First-principles data

1. fluorite-type PtGa2 [Fm-3m]: DFT (PBE) lowest zone-centre optic mode frequency (negative when imaginary) 155.5 cm^-1